First-principles data

| compound | case | theory | atomic-sphere-projected spin magnetic moment of the silicon at 79.77 fs into the trajectory [μB] | atomic-sphere-projected spin magnetic moment of the silicon at 104.48 fs into the trajectory [μB] |
|---|---|---|---|---|
| clean Si(100) surface with the p(2×2) buckled-dimer reconstruction | recoil ejection of Si from the surface, kick 25° from the outward normal at a random open azimuth to the Si atom, which has 3 Si-Si bonds to the surface and is outermost, 1.18 nm² cell at 0 K, one trajectory after a recoil of 9.555 eV | r²SCAN molecular dynamics | 0.48 | 0.54 |